First-principles data

DFT-r2SCAN gives a neutral vacancy on the O sublattice (VO) (next to 2 Ti and 1 W) in HfWTi2O8 in Cmmm (24-atom cell) an average outward relaxation of the first-neighbor shell around the defect of -0.231 Å and a displacement d_max of the most displaced host atom of 0.610 Å.
DFT-r2SCAN predicts that a neutral vacancy on the Rh sublattice (VRh) (4-fold site) in ScRh6As4 in P-6m2 (33-atom cell) has an average outward relaxation of the first-neighbor shell around the defect of -0.109 Å and a displacement d_max of the most displaced host atom of 0.173 Å.
DFT-r2SCAN gives a neutral Pb-on-Te antisite defect (PbTe) in Pb2STe in R-3m (32-atom cell) an average outward relaxation of the first-neighbor shell around the defect of 0.006 Å and a displacement d_max of the most displaced host atom of 0.068 Å.
DFT-r2SCAN predicts that a neutral V vacancy in perovskite KVF3 in Pm-3m (40-atom cell) (remark: not the ground state) has an average outward relaxation of the first-neighbor shell around the defect of 0.133 Å and a displacement d_max of the most displaced host atom of 0.273 Å.
DFT-r2SCAN gives a neutral vacancy on the Ag sublattice (VAg) in silver orthotellurate in R-3 (26-atom cell) an average outward relaxation of the first-neighbor shell around the defect of 0.001 Å and a displacement d_max of the most displaced host atom of 0.791 Å.
DFT-r2SCAN gives a neutral vacancy on the S sublattice (VS) in Cd5S4Se in I-4 (30-atom cell) an average outward relaxation of the first-neighbor shell around the defect of -0.287 Å and a displacement d_max of the most displaced host atom of 0.592 Å.
DFT-r2SCAN gives a neutral Ga-on-Cu antisite defect (GaCu) (site 1 of 4) in Cu4GaTe5 in Cm (30-atom cell) an average outward relaxation of the first-neighbor shell around the defect of 0.089 Å and a displacement d_max of the most displaced host atom of 0.111 Å.
DFT-r2SCAN gives a neutral vacancy on the Ta sublattice (VTa) (next to 12 Co, 3 Ta and 1 W) in Ta2NbWCo8 in P3m1 (36-atom cell) an average outward relaxation of the first-neighbor shell around the defect of -0.048 Å and a displacement d_max of the most displaced host atom of 0.204 Å.
DFT-r2SCAN gives a neutral vacancy on the P sublattice (VP) (site 3 of 7) in In7AlP7As in Pm (32-atom cell) an average outward relaxation of the first-neighbor shell around the defect of -0.122 Å and a displacement d_max of the most displaced host atom of 0.572 Å.
DFT-r2SCAN gives a neutral Au-on-Ga antisite defect (AuGa) in Sr2Au3Ga in Pmm2 (24-atom cell) an average outward relaxation of the first-neighbor shell around the defect of 0.178 Å and a displacement d_max of the most displaced host atom of 0.187 Å.
DFT-r2SCAN gives a neutral vacancy on the Ta sublattice (VTa) (next to 4 Ta and 4 W) in Ta3W in P4/mmm (32-atom cell) an average outward relaxation of the first-neighbor shell around the defect of -0.128 Å and a displacement d_max of the most displaced host atom of 0.202 Å.
r2SCAN+rVV10 gives a neutral Te vacancy (site 5 of 7) in Ge2Sb4STe7 in Cm (42-atom cell) an average outward relaxation of the first-neighbor shell around the defect of -0.157 Å and a displacement d_max of the most displaced host atom of 1.311 Å.
DFT-r2SCAN gives a neutral vacancy on the N sublattice (VN) in pyrite-type palladium dinitride (48-atom cell) an average outward relaxation of the first-neighbor shell around the defect of 0.079 Å and a displacement d_max of the most displaced host atom of 0.143 Å.
DFT-r2SCAN predicts that a neutral Sr-on-Ba antisite defect (SrBa) in BaSr in P6_3/mmc (36-atom cell) has an average outward relaxation of the first-neighbor shell around the defect of -0.025 Å and a displacement d_max of the most displaced host atom of 0.030 Å.
DFT-PBEsol gives a neutral Co-on-Ni antisite defect (CoNi) (6-fold site) in Sc3Co2Ni7 in C2/m (36-atom cell) an average outward relaxation of the first-neighbor shell around the defect of -0.004 Å and a displacement d_max of the most displaced host atom of 0.034 Å.
DFT-r2SCAN predicts that a neutral Ir-on-Al antisite defect (IrAl) in Ir6InAl in P4/mmm (32-atom cell) has an average outward relaxation of the first-neighbor shell around the defect of -0.009 Å and a displacement d_max of the most displaced host atom of 0.046 Å.
DFT-HSE06 gives a neutral Cl vacancy (site 1 of 2) in KLaIn2Cl6 in R3 (30-atom cell) an average outward relaxation of the first-neighbor shell around the defect of -0.311 Å and a displacement d_max of the most displaced host atom of 0.878 Å.
DFT-r2SCAN gives a neutral vacancy on the Fe sublattice (VFe) in Sr3Fe2GaO9 in P-3m1 (45-atom cell) an average outward relaxation of the first-neighbor shell around the defect of 0.205 Å and a displacement d_max of the most displaced host atom of 0.219 Å.
DFT-HSE06 predicts that a neutral In-on-Al antisite defect (InAl) (site 3 of 6) in InAl6P4As3 in R3m (42-atom cell) has an average outward relaxation of the first-neighbor shell around the defect of 0.136 Å and a displacement d_max of the most displaced host atom of 0.150 Å.
DFT-r2SCAN predicts that a neutral vacancy on the Cu sublattice (VCu) in CaLaCuSSe2 in Cmcm (36-atom cell) has an average outward relaxation of the first-neighbor shell around the defect of 0.143 Å and a displacement d_max of the most displaced host atom of 0.191 Å.
DFT-r2SCAN gives a neutral vacancy on the O sublattice (VO) (next to 1 Co and 1 Ge) in åkermanite-type Ba2CoGe2O7 (24-atom cell) an average outward relaxation of the first-neighbor shell around the defect of -0.197 Å and a displacement d_max of the most displaced host atom of 0.346 Å.
DFT-r2SCAN gives a neutral vacancy on the F sublattice (v_F) in vanadium trifluoride in Pm-3m (32-atom cell) an average outward relaxation of the first-neighbor shell around the defect of 0.030 Å and a displacement d_max of the most displaced host atom of 0.157 Å.
DFT-r2SCAN gives a neutral vacancy on the Pd sublattice (VPd) (site 2 of 4) in Hf2MnPd9 in P4/mmm (24-atom cell) an average outward relaxation of the first-neighbor shell around the defect of -0.024 Å and a displacement d_max of the most displaced host atom of 0.058 Å.
DFT-r2SCAN predicts that a neutral vacancy on the Ni sublattice (VNi) (site 2 of 7) in PtNi14Cu in Amm2 (48-atom cell) has an average outward relaxation of the first-neighbor shell around the defect of -0.027 Å and a displacement d_max of the most displaced host atom of 0.039 Å.